First-principles data

Ru₂HfGe₂ (ruthenium hafnium germanide) [I4/mmm] (on the lattice of Co2HfGe2) was studied in HSE12s, where its density of states within about 0.2 eV of the Fermi energy equals 0.442 states/eV per atom.